compound & system & theory & remark & result \\
\hline
fluorine incorporated in place of oxygen in an amorphous InGaZnO$_4$ network quenched at 270 kelvin per picosecond & O site coordinated by one Ga (1.90 Å), two Zn (1.98, 2.05 Å) and one In (2.19 Å) in the pristine host & r2SCAN & a learned potential made the glass; not checked against measurements; one site in one model & energy change on filling the oxygen vacancy from ½F$_2$ (charge 0 before and +1 after, Fermi level at the conduction band edge, negative if favourable) -5.38 eV; energy change on filling the oxygen vacancy from ½F$_2$ (charge +2 before and +1 after, Fermi level at the conduction band edge, negative if favourable) -3.92 eV \\
chlorine substituting for oxygen in amorphous indium zinc oxide with In:Zn = 2:1 & average over sites & HSE06 (relaxed in HSE06) & a learned potential made the glass; not checked against measurements; the sites that gave a value needn't be typical & energy change on filling the oxygen vacancy from ½Cl$_2$ (charge 0 before and +1 after, Fermi level at the conduction band edge, negative if favourable) -1.97 eV \\
chlorine substituting for oxygen in amorphous indium gallium zinc oxide (In:Ga:Zn = 2:1:1) & at the oxygen site bound to zinc at 1.99 and 2.02 Å and to indium at 2.15 and 2.17 Å prior to defect formation & r2SCAN & a learned potential made the glass; not checked against measurements; one site in one model & energy change on filling the oxygen vacancy from ½Cl$_2$ (charge 0 before and +1 after, Fermi level at the conduction band edge, negative if favourable) -2.51 eV; energy change on filling the oxygen vacancy from ½Cl$_2$ (charge +2 before and +1 after, Fermi level at the conduction band edge, negative if favourable) -2.62 eV \\
chlorine substituting for oxygen in amorphous indium gallium zinc oxide (In:Ga:Zn = 1:1:2) & average over sites & DD-PBE0 & a learned potential made the glass; not checked against measurements; the sites that gave a value needn't be typical & energy change on filling the oxygen vacancy from ½Cl$_2$ (charge 0 before and +1 after, Fermi level at the conduction band edge, negative if favourable) -1.17 eV \\